Simulation summary

## elementary step cyclo[CH(O)CH2CH2CHCHCH]* + O* -> cyclo[CH(O)CH2CHCHCHCH]* + OH* on the Mo(110) surface
RPBE//rev-vdW-DF2 results
activation barrier from the separately adsorbed reactants: 1.55 eV